Computed values

HSEsol predicts that tetragonal Cs2Cu2S4Ti (P4_2/mcm, tetragonal) has a magnetic moment per atom of 0.00 μ_B/atom.
r²SCAN+rVV10 predicts that orthorhombic cesium strontium chloride (Pnma, orthorhombic) has a crystal density of 3.31 g/cc, an E_hull (compound itself excluded from the hull) of 29 meV/atom and a cohesive energy of 4.02 eV/atom.
r²SCAN+rVV10 gives cubic AuBaBiCa (F-43m, cubic) (without spin polarization) an average volume per atom of 31.3 Å^3/atom.
r²SCAN predicts that orthorhombic dicopper selenide (Cmcm, orthorhombic) has a formation energy of -0.08 eV/atom. Experiment gives Cu2Se (phase not stated) a formation enthalpy of -59.4 kJ/mol (298 K).
r²SCAN gives rhombohedral GdRbS2 (R-3m, rhombohedral) a magnetic moment per atom of 0.00 μ_B/atom.
r²SCAN gives InAlO3 (R3m) a bulk modulus B of 207 GPa.
diffusion Monte Carlo on cohesion (with LDA's fixed nodes, against r²SCAN) gives rhombohedral ordered LiI0.5Br0.5 (R-3m, rhombohedral) a DMC correction to the cohesive energy of 0.11 eV/atom.
r²SCAN predicts that rhombohedral RbSe2Y (R-3m, rhombohedral) has a crystal density of 4.49 g/cc and a cohesive energy of 4.52 eV/atom.
r²SCAN predicts that orthorhombic HLa2LiO3 (Immm, orthorhombic) has a crystal density of 6.38 g/cc, an E_hull (compound itself excluded from the hull) of -17 meV/atom and a cohesive energy of 5.69 eV/atom. In the lab, HLa2LiO3 (Immm) shows a density of 6.4 g/cm³ (orthorhombic, approximate value).
r²SCAN+U predicts that rhombohedral CsFe2O4Tl (R-3, rhombohedral) has a crystal density of 6.11 g/cc and an E_hull (compound itself excluded from the hull) of 13 meV/atom.
HSE predicts that rhombohedral Cu3K2P2 (R-3m, rhombohedral) has an average volume per atom of 27.0 Å^3/atom.
r²SCAN+rVV10 with independent particles and HSE06's gap, where absorption reaches 1 per μm predicts that rhombohedral GeLuSe3 (R-3, rhombohedral) (gap: HSE06, wavelength: 589, thickness: 500) (remark: by direct transitions alone, 0.10 eV above the indirect gap) has an absorption onset (α = 1 μm⁻¹) of 2.18 eV.
r²SCAN+rVV10 gives tetragonal GeNpTe (I4/mmm, tetragonal) a formation energy of -0.84 eV/atom.
r²SCAN gives hexagonal H6Rb2Ti (P-6m2, hexagonal) a crystal density of 2.08 g/cc and a cohesive energy of 2.35 eV/atom.
HSE predicts that hexagonal ordered VSe0.25S1.75 (P6_3mc, hexagonal) has a calculated band gap of 0.73 eV.
r²SCAN+rVV10 predicts that trigonal thallium cyanamide (P-3m1, trigonal) has a formation energy of 0.09 eV/atom.
r²SCAN predicts that orthorhombic B2CeFe (Pnma, orthorhombic) has a magnetic moment per atom of 0.00 μ_B/atom.
r²SCAN predicts that tetragonal AlAs2KMn (I-4m2, tetragonal) has a magnetic moment per atom of 0.00 μ_B/atom.
r²SCAN+rVV10 gives orthorhombic lithium borofluoride (Cmcm, orthorhombic) a crystal density of 2.68 g/cc, an E_hull (compound itself excluded from the hull) of -86 meV/atom and a cohesive energy of 5.12 eV/atom. In the lab, LiBF4 (P3121) shows a density of 1.967 g/cm³.
r²SCAN+rVV10 gives Pa3Co3Sb4 (I-43d) a shear modulus of 75 GPa and a modulus of elasticity in tension of 192 GPa.
r²SCAN gives rhombohedral Ga2LiNi3O8 (R-3m, rhombohedral) a formation energy of -1.57 eV/atom.
r²SCAN gives trigonal Ag3CsS2 (P-3m1, trigonal) a crystal density of 4.59 g/cc, an E_hull (compound itself excluded from the hull) of -35 meV/atom and a cohesive energy of 3.07 eV/atom.
HSE predicts that monoclinic AuLuSe2 (P2_1/c, monoclinic) has a calculated smallest direct band-gap energy E_g,dir of 2.30 eV.
r²SCAN+rVV10 gives triclinic LiClO4·H2O (P1, triclinic) an E_hull (compound itself excluded from the hull) of 58 meV/atom.
r²SCAN+U gives orthorhombic BeMnO4Si (I2_12_12_1, orthorhombic) a crystal density of 3.81 g/cc.
GGA-PBE predicts that cubic cesium hexaiodotitanate (Fm-3m, cubic) has a magnetic moment per atom of 0.00 μ_B/atom.
r²SCAN+U gives rhombohedral FeLa2LiO6 (R-3, rhombohedral) a calculated smallest direct band-gap energy E_g,dir of 1.88 eV.
r²SCAN+rVV10 gives hexagonal H9K3Mn2Os (P6_3/mmc, hexagonal) a calculated smallest direct band-gap energy E_g,dir of 1.41 eV.
r²SCAN+rVV10 gives orthorhombic INNb (Pmmn, orthorhombic) a magnetic moment per atom of 0.00 μ_B/atom.
GGA-PBE predicts that monoclinic CrMgO6Y2 (P2_1/c, monoclinic) has an average volume per atom of 11.2 Å^3/atom.
r²SCAN gives hexagonal B5PRu4 (P-6m2, hexagonal) an average volume per atom of 10.0 Å^3/atom.
GGA-PBE predicts that tetragonal HgK2O2 (I4/mmm, tetragonal) has a crystal density of 4.59 g/cc, an E_hull (compound itself excluded from the hull) of -248 meV/atom and a cohesive energy of 2.72 eV/atom.